{"formula": "beta-Ga2O3", "case": "copper replacing gallium, uncharged, at the octahedral gallium position, 2 unpaired e⁻, 1×10²⁰ defects per cm³", "xc": "PBEsol (partly with r2SCAN force constants) + T-matrix and Boltzmann transport", "remark": "the same calculation in r2SCAN missed its lab check; leaves out scattering by the defect's spin or reorientation", "mean phonon-defect scattering rate from the mass change alone (1.5 THz) [ns⁻¹]": 0.0039, "mean phonon-defect scattering rate from the mass change alone (2 THz) [ns⁻¹]": 0.015, "mean phonon-defect scattering rate from the mass change alone (3 THz) [ns⁻¹]": 0.074, "mean phonon-defect scattering rate from the mass change alone (4 THz) [ns⁻¹]": 0.60, "mean phonon-defect scattering rate from the mass change alone (6 THz) [ns⁻¹]": 0.60}
{"formula": "zinc-blende Ge0.5Si0.5", "case": "magnesium replacing germanium, ordered supercell, q = 0, 2 unpaired spins, defect density 1e20 cm⁻³", "xc": "HSE06 (partly with r2SCAN force constants) + T-matrix and Boltzmann transport", "remark": "the same calculation in r2SCAN missed its lab check; leaves out scattering by the defect's spin or reorientation; the change in the bonds probably reaches beyond the atoms calculated; rough, as its electronic state depends on the k-points; the real, disordered material conducts heat much less well", "mean phonon-defect scattering rate from the mass change alone (0.5 THz) [ns⁻¹]": 0.0041, "mean phonon-defect scattering rate from the mass change alone (1 THz) [ns⁻¹]": 0.066, "mean phonon-defect scattering rate from the mass change alone (1.5 THz) [ns⁻¹]": 0.34, "mean phonon-defect scattering rate from the mass change alone (2 THz) [ns⁻¹]": 1.2, "mean phonon-defect scattering rate from the mass change alone (3 THz) [ns⁻¹]": 11, "mean phonon-defect scattering rate from the mass change alone (4 THz) [ns⁻¹]": 45}
{"formula": "4H-CSi", "case": "fluorine replacing carbon, 4H structure, F displaced from the hexagonal carbon site on relaxation, defect charge +1, 1×10²⁰ defects per cm³, excluding scattering by free carriers", "xc": "r2SCAN + T-matrix and Boltzmann transport", "remark": "this method missed its lab check on dopants that give free carriers", "mean phonon-defect scattering rate from the mass change alone (2 THz) [ns⁻¹]": 0.0044, "mean phonon-defect scattering rate from the mass change alone (3 THz) [ns⁻¹]": 0.023, "mean phonon-defect scattering rate from the mass change alone (4 THz) [ns⁻¹]": 0.075, "mean phonon-defect scattering rate from the mass change alone (6 THz) [ns⁻¹]": 0.44, "mean phonon-defect scattering rate from the mass change alone (8 THz) [ns⁻¹]": 2.4, "mean phonon-defect scattering rate from the mass change alone (12 THz) [ns⁻¹]": 2.5}
{"formula": "baddeleyite-type HfO2", "case": "lithium replacing hafnium, 1×10²⁰ cm⁻³ of defects in the -3 charge state, neglecting phonon-carrier scattering", "xc": "r2SCAN + T-matrix and Boltzmann transport", "remark": "this method missed its lab check on dopants that give free carriers; the host's anharmonic force constants fit less well than usual; rough, as an atom is too loosely held to be harmonic", "mean phonon-defect scattering rate from the mass change alone (1.5 THz) [ns⁻¹]": 0.91, "mean phonon-defect scattering rate from the mass change alone (2 THz) [ns⁻¹]": 2.7, "mean phonon-defect scattering rate from the mass change alone (3 THz) [ns⁻¹]": 14, "mean phonon-defect scattering rate from the mass change alone (4 THz) [ns⁻¹]": 39, "mean phonon-defect scattering rate from the mass change alone (6 THz) [ns⁻¹]": 53, "mean phonon-defect scattering rate from the mass change alone (8 THz) [ns⁻¹]": 15}